Computed values

DFT-PBEsol gives GaNaSe2 in #122 a softest optical mode frequency at q = 0 (negative if unstable) of 50.39 1/cm, a ⟨ε∞⟩ of 5.622 and a long-wavelength refractive index n∞ averaged over polarisation directions of 2.371. PET-OMat-S (machine-learned potential) gives Ge4Ni2PdPt in #6 a cell volume per atom of 15.3 Å³/atom.